Computed values

BeSi4O9 [Ccc2] by a search for surface states (r2SCAN) → semilocal-DFT surface bandgap 5.88 eV